First-principles data

crystal & space group & case & theory & substitution energy [eV] \\
\hline
Al$_5$HfIr & #123 & substitutional Nb on the Hf site, sublattice concentration 1/4 & SG4 & 0.67 \\
Zn4SSeTe2 & R3m & substitutional Br on the Se site (site 2 of 2), 1 in 6 & MACE-MPA-0 (machine-learned potential) & 0.30 \\
silver antimony disulfide (AgSbS$_2$) & #2 & substitutional Mn on the Ag site (2-fold site), sublattice concentration 1/8 & GGA-PBEsol & 0.43 \\
ScTi$_3$ & #194 & substitutional Hf on the Sc site, sublattice concentration 1/6 & GGA-PBEsol & -0.22 \\